crystal & symmetry & method & calculated band gap in the presence of spin-orbit coupling [eV] \\
\hline
tetragonal Pd$_7$P$_2$Te & I4/mmm, No. 139 & r2SCAN & 0.00 \\
orthorhombic HfZnGa & Imma, No. 74 & r2SCAN & 0.00 \\
orthorhombic K$_2$Ag$_2$Te$_3$ & Cmcm, No. 63 & r²SCAN+rVV10 & 0.00 \\
orthorhombic CuHg$_3$S$_4$ & Pmn2$_1$, No. 31 & r2SCAN & 0.00 \\
tetragonal HfZnGe & P4/nmm, No. 129 & r2SCAN & 0.00 \\
tetragonal YPd$_7$Sb$_2$ & I4/mmm, No. 139 & r2SCAN & 0.00 \\
Ag2AuSbSe4 & I-4 & HSE06 & 0.00 \\
trigonal Y$_3$BiSb$_2$ & P$\bar{3}$m1, No. 164 & HSE06 & 0.00 \\
hexagonal ordered YTe$_{0.25}$S$_{0.75}$ & P6$_3$/mmc, No. 194 & HSE06 & 0.00 \\
La2IrGa & P21/m & r2SCAN & 0.00 \\
monoclinic CaPdUSe$_3$ & P2$_1$/m, No. 11 & r2SCAN & 0.00 \\
tetragonal Hf$_2$NiCu$_3$ & P4mm, No. 99 & r2SCAN & 0.00 \\
tetragonal VW$_4$Cr$_5$ & P4/mmm, No. 123 & r2SCAN & 0.00 \\
MnCmSe3 & Cmcm & r2SCAN & 0.00 \\
tetragonal BaAuSb & I4$_1$md, No. 109 & HSE06 & 0.00 \\
orthorhombic SrTaO$_3$ & Imma, No. 74 & HSE06 & 0.00 \\
monoclinic AuSb$_2$As & Cm, No. 8 & HSE06 & 0.00 \\
rhombohedral CaCuAu$_4$Ga$_2$ & R$\bar{3}$m, No. 166 & r2SCAN & 0.00 \\
orthorhombic ordered SrPtGa$_{0.5}$Al$_{0.5}$ & Ibam, No. 72 & r2SCAN & 0.00 \\
rhombohedral Tl$_3$Ce$_3$ScS$_8$ & R$\bar{3}$m, No. 166 & r²SCAN+rVV10 & 0.00 \\
monoclinic LaY$_5$Sb$_6$ & C2/m, No. 12 & HSE06 & 0.00 \\
Ac3Ni2GaO9 & P-3m1 & r²SCAN+U & 0.00 \\
tetragonal Y$_2$Pd$_4$Pt$_2$B & I4/mmm, No. 139 & r2SCAN & 0.00 \\
rhombohedral Pd$_6$AuIn$_8$ & R$\bar{3}$, No. 148 & r2SCAN & 0.00 \\